Simulation summary

[rMS-RPBEl] ordered Ga₀.₈Al₀.₂Sb₀.₈As₀.₂ [#44]: atomic volume = 28 Å3/atom
[PBEsol] Ac4Se3STe2 [Cm]: atomic volume = 34 Å3/atom
[MACE-MPA-0+D3(BJ) (machine-learned potential)] hafnium platinum oxide HfPt₂O₆ [#162]: atomic volume = 12 Å3/atom
[PBEsol] Rb₂MnCl₄Br₂ [#139]: atomic volume = 28 Å3/atom
[PET-OMat-S (machine-learned potential)] InGeGaTe3 [I4mm], -1% biaxial strain in the (100) plane: atomic volume = 28 Å3/atom
[rVV10] yttrium scandium aluminum nitride YScAl₂N₄ [#123]: atomic volume = 11 Å3/atom
[BLYP] CaLaIrZn intermetallic [#38]: atomic volume = 26 Å3/atom
[HSE06+D3] AuC2N3 [Cmcm], +1.2% biaxial strain in the (001) plane: atomic volume = 16 Å3/atom